DFT results

1. monoclinic PdGeSe4 [P2/m]: optPBE-vdW ΔEf -0.21 eV/atom
2. rhombohedral magnesium cadmium zinc sulfide (MgCd2ZnS4) [R3m]: HSE06 hybrid DFT ΔEf -1.01 eV/atom
3. monoclinic Ga2Lu2SiGe3O14 [C2/m]: WC (remark: doubtful: it includes the strain energy of another functional's geometry) ΔEf -2.28 eV/atom
4. trigonal tin carbide (Sn3C) [P-3m1]: DFT (PBEsol) ΔEf 0.52 eV/atom
5. orthorhombic strontium bismuth arsenide (SrBiAs) [Cmcm]: optB86b-vdW (remark: doubtful: it includes the strain energy of another functional's geometry) ΔEf -0.72 eV/atom
6. tetragonal zinc silicon nitride [I-42d]: SevenNet-0 (machine-learned potential) ΔEf -0.82 eV/atom
7. CaCu5-type Pt5Sr: r2SCAN-L ΔEf -0.57 eV/atom
8. BaCdSn [Imm2]: HSE06 hybrid DFT (remark: doubtful: it includes the strain energy of another functional's geometry) ΔEf -0.57 eV/atom
9. trigonal strontium magnesium gold silicide (SrMgAu2Si2) [P-3m1]: optPBE-vdW ΔEf -0.48 eV/atom
10. orthorhombic intermetallic La2Ni2Zn [Immm]: BEEF-vdW (remark: doubtful: it includes the strain energy of another functional's geometry) ΔEf -0.38 eV/atom
11. Mg2SSe [I-42d]: SG4 (remark: doubtful: it includes the strain energy of another functional's geometry) ΔEf -1.22 eV/atom
12. orthorhombic Al3Ga2Sb3As2 [Imm2]: PET-OMat-S (machine-learned potential) ΔEf -0.24 eV/atom
13. monoclinic Sc3HF2Br3I3 [Cm]: vdW-DF2 ΔEf -2.07 eV/atom
14. trigonal Y3GeTe2 [P-3m1]: DFT (PBEsol) ΔEf -1.31 eV/atom
15. tetragonal Sc2GeS [I-42d]: PET-MAD-S 1.6 (machine-learned potential) ΔEf -1.03 eV/atom
16. Ag2ZnPbS4 [I-4]: PBEsol+D3(BJ) ΔEf -0.30 eV/atom